Computed values

When orthorhombic CuLuSrTe3 [Cmcm] is calculated with r2SCAN+rVV10 shifted to the HSE06 gap, the calculated onset energy in excess of the band gap Eg is 0.74 eV, the direct absorption onset at α = 10 μm⁻¹ is 2.99 eV, the α_dir(589 nm) is 1.6 per μm and the photovoltaic efficiency limit of a 0.5 μm film from direct optical transitions is 16.3 %.